Simulation summary

* CuYTe2 (I-42d), on the lattice of CuInTe2: HSE06 hybrid DFT calculated minimum direct band gap 2.066 eV
* magnesium silver indium selenide Mg2AgInSe4 (#121): r2SCAN meta-GGA calculated minimum direct band gap 1.703 eV